Calculated properties

rev-vdW-DF2 predicts that CH3C(CH2)CH3(ads) on Ru(10-15) (remark: this method missed its lab check on binding energies) has a Gibbs free energy change on adsorption (harmonic) at 200 °C and 10 Pa of -0.56 eV, a Gibbs free energy change on adsorption (harmonic) at 300 °C and 10 Pa of -0.30 eV and a Gibbs free energy change on adsorption (harmonic) at 400 °C and 10 Pa of -0.05 eV.
optB88-vdW//rev-vdW-DF2 gives SiH4 adsorbed on the Si-terminated C54 TiSi2(111) surface (remark: the same calculation in rev-vdW-DF2 missed its lab check on binding energies; a pose with a barely broken bond is lower; some starts fell apart, so it may be short-lived) a Gibbs free energy change on adsorption (harmonic) at 200 °C and 10 Pa of 0.66 eV, a Gibbs free energy change on adsorption (harmonic) at 300 °C and 10 Pa of 0.84 eV and a Gibbs free energy change on adsorption (harmonic) at 400 °C and 10 Pa of 1.01 eV.
optB88-vdW//rev-vdW-DF2 gives the C(CH3)CH2CH2CH2CH ring adsorbed on Ir(211) (remark: the same calculation in rev-vdW-DF2 missed its lab check on binding energies) a Gibbs free energy change on adsorption (harmonic) at 200 °C and 10 Pa of -0.85 eV, a Gibbs free energy change on adsorption (harmonic) at 300 °C and 10 Pa of -0.57 eV and a Gibbs free energy change on adsorption (harmonic) at 400 °C and 10 Pa of -0.29 eV.
rev-vdW-DF2 predicts that H2O(ads) on Ni(111) (remark: this method missed its lab check on binding energies) has a Gibbs free energy change on adsorption (harmonic) at 200 °C and 10 Pa of 0.59 eV, a Gibbs free energy change on adsorption (harmonic) at 300 °C and 10 Pa of 0.79 eV and a Gibbs free energy change on adsorption (harmonic) at 400 °C and 10 Pa of 0.99 eV.
optB88-vdW//rev-vdW-DF2 predicts that WCl6(ads) on W(110) (remark: the same calculation in rev-vdW-DF2 missed its lab check on binding energies; some starts fell apart, so it may be short-lived) has a Gibbs free energy change on adsorption (harmonic) at 200 °C and 10 Pa of -1.97 eV, a Gibbs free energy change on adsorption (harmonic) at 300 °C and 10 Pa of -1.73 eV and a Gibbs free energy change on adsorption (harmonic) at 400 °C and 10 Pa of -1.50 eV.
rev-vdW-DF2 gives BH2F(ads) on Mo(111) (remark: this method missed its lab check on binding energies) a Gibbs free energy change on adsorption (harmonic) at 200 °C and 10 Pa of -0.73 eV, a Gibbs free energy change on adsorption (harmonic) at 300 °C and 10 Pa of -0.48 eV and a Gibbs free energy change on adsorption (harmonic) at 400 °C and 10 Pa of -0.22 eV.
r²SCAN+rVV10//rev-vdW-DF2 predicts that the Si-terminated MoSi2(10-11) slab (hexagonal bulk structure) with SiH3F adsorbed (remark: the same calculation in rev-vdW-DF2 missed its lab check on binding energies) has a Gibbs free energy change on adsorption (harmonic) at 200 °C and 10 Pa of 0.78 eV, a Gibbs free energy change on adsorption (harmonic) at 300 °C and 10 Pa of 0.98 eV and a Gibbs free energy change on adsorption (harmonic) at 400 °C and 10 Pa of 1.18 eV.
r²SCAN+rVV10//rev-vdW-DF2 gives AlF adsorbed on the Al/Rh-terminated RhAl(110) surface (remark: the same calculation in rev-vdW-DF2 missed its lab check on binding energies) a Gibbs free energy change on adsorption (harmonic) at 200 °C and 10 Pa of -2.26 eV, a Gibbs free energy change on adsorption (harmonic) at 300 °C and 10 Pa of -2.02 eV and a Gibbs free energy change on adsorption (harmonic) at 400 °C and 10 Pa of -1.79 eV.
rev-vdW-DF2 predicts that adsorbed HCN on Si-terminated CoSi2(111) (remark: this method missed its lab check on binding energies) has a Gibbs free energy change on adsorption (harmonic) at 200 °C and 10 Pa of -0.09 eV, a Gibbs free energy change on adsorption (harmonic) at 300 °C and 10 Pa of 0.17 eV and a Gibbs free energy change on adsorption (harmonic) at 400 °C and 10 Pa of 0.43 eV.
optB88-vdW//rev-vdW-DF2 gives CoCp(CO)2 adsorbed on Al/Co-terminated CoAl(110) (remark: the same calculation in rev-vdW-DF2 missed its lab check on binding energies; the program warned about an electronic state) a Gibbs free energy change on adsorption (harmonic) at 200 °C and 10 Pa of -1.40 eV, a Gibbs free energy change on adsorption (harmonic) at 300 °C and 10 Pa of -1.10 eV and a Gibbs free energy change on adsorption (harmonic) at 400 °C and 10 Pa of -0.81 eV.
rev-vdW-DF2 gives adsorbed Al(C2H5)2Cl on Al-terminated Al3Ti(110) (remark: this method missed its lab check on binding energies; some starts fell apart, so it may be short-lived) a Gibbs free energy change on adsorption (harmonic) at 200 °C and 10 Pa of 0.08 eV, a Gibbs free energy change on adsorption (harmonic) at 300 °C and 10 Pa of 0.35 eV and a Gibbs free energy change on adsorption (harmonic) at 400 °C and 10 Pa of 0.62 eV.
optB88-vdW//rev-vdW-DF2 gives TiCl4 adsorbed on the N/Ti-terminated TiN(100) surface (remark: the same calculation in rev-vdW-DF2 missed its lab check on binding energies) a Gibbs free energy change on adsorption (harmonic) at 200 °C and 10 Pa of -2.57 eV, a Gibbs free energy change on adsorption (harmonic) at 300 °C and 10 Pa of -2.29 eV and a Gibbs free energy change on adsorption (harmonic) at 400 °C and 10 Pa of -2.01 eV.